Computed values

According to HISS, the (V_Ga + Hf_Ga) complex in monoclinic gallia (first Ga site 4-coordinate by O, mean 1.84 Å, second Ga site 4-coordinate by O, mean 1.84 Å, spin-only moments 1 μB (charge -1) and 0 μB (charge -2), charge -1 in a higher-lying local minimum) (remark: it has rearranged away from the named sites; one charge is never the lowest (negative U); such values missed their lab check) has a vertical optical emission energy, conduction band to defect, charge -1 before capture of 1.74 eV and a vertical photoionisation energy for electron release from charge state -2 of 4.69 eV. According to r²SCAN+rVV10, an O atom (bonded to O, and to Hf of the surface) of intact adsorbed O3 on fluorinated (-111) facet of m-HfO₂ (θ_F = 18.3 nm⁻²) (θ = 0.76 nm⁻²) (remark: the surface is metastable, as it has a lower form) has a bonded O–O distance of 1.27 Å, an O–Hf bond length to the surface of 2.60 Å and a z coordinate relative to the highest non-hydrogen atom of the slab without adsorbate of 0.3 Å. At the HSE06 on r²SCAN geometries level, mercury on the zinc sublattice at a threading screw dislocation with b = [0001] in hexagonal zinc(II) oxide (ZnO) [No. 186] (Burgers vector b = [0001], ξ ∥ [0001], most stable core structure found, defect spacing of 10.4 Å along the dislocation line) (remark: the same calculation in r2SCAN missed its lab check in Si) shows a dislocation binding energy for a Fermi level 0.39 eV above the valence band maximum, positive if attractive of 1.53 eV and a dislocation binding energy for a Fermi level 2.42 eV above the valence band maximum, positive if attractive of 1.23 eV. At the DFT-r2SCAN level, vacancy-assisted palladium migration in cubic ruthenium monosilicide (RuSi) [No. 221] (occupying the Si lattice site, associated with a missing Si atom) (remark: not checked against measurements; activation energies built on it missed their lab check) shows a migration barrier in all three dimensions of 3.14 eV and a highest saddle-point energy for solute jumps, relative to the most stable solute–vacancy pair of 3.14 eV. According to TASK, O vacancy close to the GaN(0001)/Al₂SiO₅ interface (3.3 Å on the Al₂SiO₅ side of interface 2 (N-face GaN(000-1)/a-Al₂SiO₅), 1 Al + 1 Si coordinated site) (remark: one site in one model; a nearby site is lower; a lower state of another sort isn't counted; includes a wider rearrangement of the stack; a lower structure may be missing; the same calculation in HSE06 missed its lab check) has an effective correlation energy U for defect charge q = +1 of -1.43 eV. At the DFT-r2SCAN level, an O atom (bonded to 4 In; 3.15 Å from the defect) at interstitial H (charge -1; as H on metal; nearest metals In at 1.9 Å, In at 1.9 Å, In at 3.1 Å, In at 3.3 Å and Zn at 3.4 Å) in amorphous In-Zn-O with In:Zn = 5:1 (remark: not checked against measurements; a learned potential made the glass; usually not the lowest form at this charge; without the cell's charged background, about 0.2 eV higher per unit of positive charge; with the core hole its sign may differ) shows an initial-state ΔBE(O 1s) vs. the O mean in the defect-free film of 0.15 eV and a change in the atom's initial-state O 1s binding energy on introducing the defect of -0.17 eV. According to rev-vdW-DF2, Ru(cyclo[CCHCHCHCH]) adsorbed on Al/Ru-terminated RuAl(110) (remark: an adsorbate's ring lies on the surface, and has nearly left its metal) has a Bader net charge Q_ads of -0.92 e, an adsorption-induced work function shift Δφ for a surface area of 1.01 nm² per adsorbate of -0.52 eV and a highest unscaled harmonic adsorbate frequency ω_max of 3099 cm-1. At the r²SCAN+rVV10 on rescaled rev-vdW-DF2 geometries level, atomic C on the stepped Rh(211) surface (carbon in the energetically favored site, area density 1.4 nm⁻²) (remark: the same calculation in rev-vdW-DF2 missed its lab check on pure metals; the slab may have a lower magnetic state) shows a reaction energy ΔE for CH₄(g) + * → C* + 2 H₂(g) (negative if exothermic) of 1.01 eV.